Simulation summary

Ni2RhFe in R-3m, #166 was studied in PBEsol, where its Drude plasma energy ħω_p averaged over directions equals 6.078 eV, its unscreened plasma energy in the basal plane equals 6.617 eV, its unscreened plasma frequency along c equals 4.823 eV, its direction-averaged resistivity scaling figure of merit (ρ_0λ) equals 6.686 10⁻¹⁶ Ω m², its ρλ figure of merit for basal-plane transport equals 5.555 10⁻¹⁶ Ω m² and its out-of-plane (c-axis) ρλ product equals 11.28 10⁻¹⁶ Ω m².
trigonal Te in P3221 (+1.6% uniaxial strain along [1-100], other dimensions held) was studied in PBEsol, where its E_strain equals 1.192 meV per atom and its axial stress under uniaxial loading (tensile positive) equals 0.761 GPa.
Within rev-vdW-DF2, SnZrS3Se in P3m1, #156 ((0001) plane strained biaxially by +1.5%) is found to have a cell volume per atom of 24.1 Å³ per atom.
Within PBE, β-SrSi2 in I4_1/amd, #141 is found to have a bulk elastic modulus of 55 GPa. Measurements on SrSi2 (SrSi2 type, P4332) find a bulk modulus of 50.3 GPa.
Within PBE, MnLiAsO4 in I-4, #82 (ε_[001] = -1.6%, uniaxial) is found to have an average transverse strain of 0.689 %.
wurtzite ZnSe in P63mc was studied in LDA, where its relative energy vs. the sphalerite-type polymorph equals 5.23 meV per atom.
InGaSSe in R3m was studied in PBE+D3(BJ), where its electron effective mass m* equals 0.12 m0.
Within PBEsol, B2 AlCo in Pm-3m, #221 (remark: doubtful) is found to have a ⟨v_F⟩ of 2.924 10⁵ m/s.
Within PBE+D3(BJ), GaScS3 in P3m1, #156 (remark: doubtful) is found to have a shortest S–neighbor distance in the first coordination shell of 2.222 Å.
ordered ReS1.5Se0.5 in P3m1, #156 was studied in PBE+D3(BJ), where its cell volume per atom equals 17.3 Å³ per atom.
NbWCN in P-6m2, #187 was studied in PBEsol, where its ρ equals 10.41 g cm⁻³, its average nearest-neighbor distance equals 2.074 Å, its lattice constant a equals 3.592 Å, its unit cell dimension c equals 4.323 Å and its W-site bond length averaged over the 5 nearest neighbours equals 2.109 Å.
Cs2Sb2Co2O7 in C2/m, #12 was studied in PBE+U, where its formation energy from the elements equals -1.66 eV per atom.
SnGe3Se3Te in Pm, #6 (+1.8% [100]/[010] shear strain) was studied in rev-vdW-DF2 (remark: doubtful: the gap is so narrow that the bands may be inverted), where its electron effective mass m* equals 0.26 m0.
Within PBE, Ga3YN4 in Pm-3m, #221 is found to have a polycrystalline P-wave velocity of 6.822 km s⁻¹, a v_t (polycrystal) of 3.943 km s⁻¹ and a Θ_D (elastic) of 577.7 K.
Within PBEsol, ordered Hf0.25Ti0.75S2 in P4/mmm, #123 (at a pressure of 5 GPa) is found to have a largest atomic spin magnetic moment of 0.234 Bohr magnetons.
Sn4Ni3 in C2/m, #12 ((010) plane strained biaxially by +1.6%) was studied in PBE, where its DOS near E_F (about ±0.2 eV) equals 0.460 states/eV per atom, its E_strain equals 3.960 meV per atom and its mean in-plane normal stress in the tension-positive convention equals 2.044 GPa.
Within PET-OMAD-S (machine-learned potential), ordered Ge0.9Si0.1 in I-4m2, #119 is found to have a lowest optical-branch frequency at the BZ center (negative for an imaginary mode) of 60.24 cm^-1.
Within SevenNet-0 (machine-learned potential), Co2FeMoP2 in P-62m, #189 is found to have a Voigt–Reuss–Hill shear modulus of 44.60 GPa, a VRH-averaged elastic modulus E of 123.6 GPa, a second-order elastic constant C11 of 248.2 GPa, a second-order elastic constant C12 of 181.4 GPa, a second-order elastic constant C13 of 144.6 GPa and a second-order elastic constant C33 of 209.1 GPa.
Within PBE+D3(BJ), ordered NaCl0.5Br0.5 in R-3m, #166 ((10-10) plane strained biaxially by -1%) is found to have a cell volume per atom of 23.5 Å³ per atom.
SnCd2GeO6 in R3, #146 (at a pressure of 12 GPa) was studied in LDA, where its cell volume per atom equals 10.4 Å³ per atom.
TiMo in Cmmm (+2.4% shear strain between [100] and [010]) was studied in AM05, where its DOS near E_F (about ±0.2 eV) equals 1.163 states/eV per atom, its ⟨v_F⟩ equals 4.545 10⁵ m/s, its E_strain equals 1.399 meV per atom and its τ equals 1.278 GPa.
Within LDA, an ultrathin sheet of CdI2 is found to have an E_vac − E_VBM of 6.61 eV.
Hg4S2SeTe in P1 (P1 order with 58% unlike pairs) was studied in PBE, where its energy relative to the Cm ordering with 46% unlike pairs equals -7.266 meV per atom.
ordered Ga0.5Al0.5N in P3m1, #156 was studied in PBEsol, where its computed VBM–CBM gap equals 2.75 eV.
ordered W0.5Mo0.5Co3 in P-6m2, #187 was studied in PET-OMat-S (machine-learned potential), where its formation energy from the elements equals -0.08 eV per atom.
TiVSi2 in R-3m (on the lattice of TiTaSi2) was studied in PBEsol, where its ρλ figure of merit for basal-plane transport equals 12.85 10⁻¹⁶ Ω m² and its out-of-plane (c-axis) ρλ product equals 22.50 10⁻¹⁶ Ω m².
Within PBE, VB2 in P6/mmm, #191 (fixed TiB2 cell) is found to have a DOS near E_F (about ±0.2 eV) of 0.544 states/eV per atom, a ⟨v_F⟩ of 4.018 10⁵ m/s, a Drude plasma energy ħω_p averaged over directions of 5.513 eV, an unscreened plasma energy in the basal plane of 5.194 eV, an unscreened plasma frequency along c of 6.103 eV and a direction-averaged resistivity scaling figure of merit (ρ_0λ) of 7.288 10⁻¹⁶ Ω m².
Within PBEsol, GaIn2AlAs4 in P-42m, #111 (remark: doubtful: the gap is so narrow that the bands may be inverted) is found to have an electron effective mass m* of 0.02 m0.
CuAu-ordered AlInAs2 in P-4m2 (+0.8% uniaxial strain along [110]) was studied in GW (G0W0@PBE), where its computed VBM–CBM gap equals 1.16 eV.
Within HSE06@PBE, AlGa4InN6 in Cm, #8 is found to have a computed smallest valence-to-conduction band gap at the same k-point of 2.691 eV.
Within MACE-MPA-0 (machine-learned potential), NbHfAl4C5 in R3m, #160 is found to have a bulk elastic modulus of 207 GPa.
PbGe2C in R3m, #160 was studied in PBEsol, where its cell volume per atom equals 20.6 Å³ per atom.